Simulation summary

Crystal, Symmetry, Case, Theory, Remark, "Relaxation volume (charge +1, Fermi level at the valence band top) [Å³]", "Relaxation volume (charge +1, Fermi level at the conduction band bottom) [Å³]"
B1 MgO, -, "magnesium monovacancy next to interstitial hydrogen, minimum-energy configuration at every charge state", DD-r²SCAN, not checked against measurements, 3.5, 13.8
β-Si₃N₄, P6₃/m, "interstitial platinum, minimum-energy configuration at every charge state", HSE06, not checked against measurements, 3.6, 5.8